{"compound": "low-density a-InGaZnO₄ (ρ = 5.24 g/cm³)", "system": "O atom (bonded to 2 Ga and 1 Zn; 3.70 Å from the defect) at interstitial H (charge -1; as H on metal; nearest metals Zn at 1.6 Å, Zn at 1.7 Å, In at 3.3 Å, Zn at 3.4 Å and Zn at 3.4 Å)", "method": "r²SCAN", "remark": "not checked against measurements; a learned potential made the glass; usually not the lowest form at this charge; without the cell's charged background, about 0.2 eV higher per unit of positive charge; with the core hole its sign may differ", "initial-state O 1s binding energy relative to the average for oxygen in the defect-free film [eV]": 0.39, "defect-induced initial-state shift in the O 1s binding energy of the same atom [eV]": -0.04}